DFT results

gaseous Al(NMe2)3, name: tris(dimethylamido)aluminium by ωB97X-D3(BJ) → ZPE correction 6.773 eV